Computed values

r²SCAN on r²SCAN+rVV10 geometries predicts that an O atom (in C2H7O3Si; bonded to C and Si) of the adsorbed product of the step O-Si(OMe)3* + H2O → O-Si(OH)(OMe)2* + MeOH (earlier: Si(OMe)4 binds at O-H and loses OMe as MeOH) on a-SiO<sub>2</sub> functionalized with OH at 4.1 groups/nm² (areal coverage of 0.69 per square nanometer) (remark: one small patch, and a learned potential made the glass; the surface is metastable, as it has a lower form; the product may have lower forms) has a ground-state Bader charge of O of -1.39 e, a Bader charge of O with the core hole (hole charge included) of -0.77 e and an increase in the adsorbate's Bader electron population with the core hole (an overestimate of the charge transfer) of 0.09.